First-principles data

- GaSbS$_{3}$ (Pnma): r2SCAN with spin–orbit coupling valence spin splitting 0.00 meV, valence spin splitting coefficient α 0.00 eV Å, conduction spin splitting 0.00 meV, conduction spin splitting coefficient α 0.00 eV Å
- BaAl$_{2}$Te$_{4}$ (P4/nbm): r2SCAN with spin–orbit coupling valence spin splitting 0.00 meV, valence spin splitting coefficient α 0.00 eV Å, conduction spin splitting 0.00 meV, conduction spin splitting coefficient α 0.00 eV Å
- MgGe$_{2}$Br$_{6}$ (C2/m): r2SCAN with spin–orbit coupling valence spin splitting 0.00 meV, valence spin splitting coefficient α 0.00 eV Å, conduction spin splitting 0.00 meV, conduction spin splitting coefficient α 0.00 eV Å
- La$_{3}$WO$_{6}$(BO$_{3}$) (P6$_{3}$): r2SCAN with spin–orbit coupling valence spin splitting 8 meV, conduction spin splitting 7 meV, conduction spin splitting coefficient α 0.05 eV Å
- Y$_{2}$O$_{3}$ (yttrium sesquioxide) (Pbca): r2SCAN with spin–orbit coupling valence spin splitting 0.00 meV, valence spin splitting coefficient α 0.00 eV Å, conduction spin splitting 0.00 meV, conduction spin splitting coefficient α 0.00 eV Å
- SrPbCdO$_{2}$Br$_{2}$ (Cm): r2SCAN with spin–orbit coupling valence spin splitting 3 meV, valence spin splitting coefficient α 0.08 eV Å, conduction spin splitting 120 meV
- K$_{2}$CuAsBr$_{6}$ (Fm-3m): r2SCAN with spin–orbit coupling valence spin splitting 0.00 meV, valence spin splitting coefficient α 0.00 eV Å, conduction spin splitting 0.00 meV, conduction spin splitting coefficient α 0.00 eV Å
- Sb$_{6}$O$_{13}$ (Imm2): r2SCAN with spin–orbit coupling valence spin splitting 4 meV, conduction spin splitting 0.00 meV
- CsCuPS$_{3}$ (P2$_{1}$/c): r2SCAN with spin–orbit coupling valence spin splitting 0.00 meV, valence spin splitting coefficient α 0.00 eV Å, conduction spin splitting 0.00 meV, conduction spin splitting coefficient α 0.00 eV Å
- Y$_{2}$SnSe$_{4}$ (Fd-3m): r2SCAN with spin–orbit coupling valence spin splitting 0.00 meV, valence spin splitting coefficient α 0.00 eV Å, conduction spin splitting 0.00 meV, conduction spin splitting coefficient α 0.00 eV Å
- CaCeAs2 (R-3m): r2SCAN with spin–orbit coupling valence spin splitting 0.00 meV, valence spin splitting coefficient α 0.00 eV Å, conduction spin splitting 0.00 meV, conduction spin splitting coefficient α 0.00 eV Å
- C$_{20}$H$_{44}$Li$_{2}$N$_{4}$ (P-1): r2SCAN with spin–orbit coupling valence spin splitting 0.00 meV, valence spin splitting coefficient α 0.00 eV Å, conduction spin splitting 0.00 meV, conduction spin splitting coefficient α 0.00 eV Å